Calculated properties

YNi2Ga (R-3m) / PBEsol / ΔE_f -0.55 eV/atom
Y4BSe2S (No. 65) / PET-OMat-S (machine-learned potential) / ΔE_f -1.50 eV/atom
ordered ZrS1.75Se0.25 (No. 8) / PET-OMat-S+D3(BJ) (machine-learned potential) / ΔE_f -1.63 eV/atom
SrAsO3 (No. 12) / LAK (remark: doubtful: it includes the strain energy of another functional's geometry) / ΔE_f -2.07 eV/atom
Ag2HgSiOTeSe2 (Cm) / PBEsol / ΔE_f -0.40 eV/atom
Sr3IrN3 (P63/m) / PET-MAD-S 1.6 (machine-learned potential) / ΔE_f -0.68 eV/atom
GaZnAu6Ba2 (No. 166) / HSE06 (remark: doubtful: it includes the strain energy of another functional's geometry) / ΔE_f -0.50 eV/atom
Hf2ScRh2In3 (Ama2) / PET-OMat-S (machine-learned potential) / ΔE_f -0.60 eV/atom
SnPdCaGe (No. 36) / LDA (remark: doubtful: it includes the strain energy of another functional's geometry) / ΔE_f -0.70 eV/atom
ZrGeSSe3 (No. 36), two-dimensional structure, 1-layer / r2SCAN (remark: doubtful: it includes the strain energy of another functional's geometry) / ΔE_f -0.92 eV/atom
Sn4Cu4Au3Pd (No. 107) / OFR2 (remark: doubtful: it includes the strain energy of another functional's geometry) / ΔE_f -0.11 eV/atom
Rh7Cr3 (No. 12) / PBEsol (remark: not the ground state) / ΔE_f -0.08 eV/atom